Calculated properties

r2SCAN run on TlBiO₂ (space group C2/c) finished: compression modulus = 19 GPa
r2SCAN run on Pd₂Be₃B (space group P6₃/mmc) finished: compression modulus = 194 GPa
r2SCAN run on FePdP₆ (space group C2/m) finished: compression modulus = 147 GPa
r2SCAN run on SrCoSiH (space group P4/nmm) finished: compression modulus = 68 GPa
r²SCAN+rVV10 run on NdBi2 (space group Cmce) finished: compression modulus = 57 GPa
r2SCAN run on TaMo (space group Imma) finished: compression modulus = 239 GPa
r2SCAN run on RbTaN₂ (space group I4̄2d) finished: compression modulus = 57 GPa
r2SCAN run on AlSi₃C₃N (space group P3m1) finished: compression modulus = 222 GPa
r2SCAN run on Cs₄NiPdSbP₃ (space group Amm2) finished: compression modulus = 19 GPa
r²SCAN+rVV10 run on Au₃AsS₃ (space group P4̄3m) finished: compression modulus = 22 GPa
r2SCAN run on delafossite AgAlO2 (space group R-3m) finished: compression modulus = 175 GPa
r²SCAN+rVV10 run on beta-Hg(IO₃)₂ finished: compression modulus = 47 GPa
PBEsol run on BeB2S4 (space group I-4) finished: compression modulus = 95 GPa
r2SCAN run on Ir₉Si₅ (space group P3̄m1) finished: compression modulus = 272 GPa
r2SCAN run on Mg₃Al₂B₁₀ (space group P6/mmm) finished: compression modulus = 173 GPa
r2SCAN run on Na₂CuAsS₄ (space group C2) finished: compression modulus = 32 GPa
r²SCAN+rVV10 run on In₂TeO₅ (space group P1̄) finished: compression modulus = 97 GPa
r2SCAN run on PaNbO₅ (space group Pnma) finished: compression modulus = 190 GPa
r2SCAN run on ZrAuAl (space group F-43m) finished: compression modulus = 127 GPa
r²SCAN+rVV10 run on Cs₂PdP₂ (space group Cmcm) finished: compression modulus = 25 GPa
r²SCAN+U run on ScMo2O6 (space group P21) finished: compression modulus = 215 GPa
r2SCAN run on BaCaSi (space group Pnma) finished: compression modulus = 33 GPa
r²SCAN+U run on Ca₂AlVO₆ (space group P2₁/c) finished: compression modulus = 198 GPa
r2SCAN run on ScZrNi (space group Fmmm) finished: compression modulus = 101 GPa
r²SCAN+rVV10 run on Pb2HfSe4 (space group Pbam) finished: compression modulus = 35 GPa
r²SCAN+rVV10 run on LiCu₂TaTe₄ (space group P4̄2m) finished: compression modulus = 23 GPa
r2SCAN run on Ca₃LaO₄ (space group I4₁32) finished: compression modulus = 118 GPa
r2SCAN run on ScPtIn (space group P6̄2m) finished: compression modulus = 122 GPa
r2SCAN run on Cu₂Si (space group Fm3̄m) finished: compression modulus = 130 GPa
r2SCAN run on La₃RhO (space group Pnma) finished: compression modulus = 69 GPa
r2SCAN run on Ti₄RuOs₃ (space group Im3̄m) finished: compression modulus = 255 GPa
r2SCAN run on TlBiHf₂(BO₃)₄ (space group P1̄) finished: compression modulus = 107 GPa